[r2SCAN+D3(BJ)] NbPt2Se6 (C2/m): average Nb-site bond length (6 nearest neighbors) = 2.602 Å
[r²SCAN] NbTiSn2Se8 (C2/m): average Nb-site bond length (6 nearest neighbors) = 2.607 Å
[r²SCAN] Ca2CrNbO6 (C2/m): average Nb-site bond length (6 nearest neighbors) = 1.978 Å
[r2SCAN+D3(BJ)] TiSn2NbSe3S5 (Pm): average Nb-site bond length (6 nearest neighbors) = 2.528 Å
[GGA-PBEsol] NbWCo3 (Cc): average Nb-site bond length (6 nearest neighbors) = 2.514 Å